DFT results

TiAs [P63/mmc], neutral titanium vacancy by r²SCAN -> neutral vacancy formation energy E_f for the lowest-electronegativity element 2.33 eV, vacancy-induced change in total magnetic moment 0.00 μ_B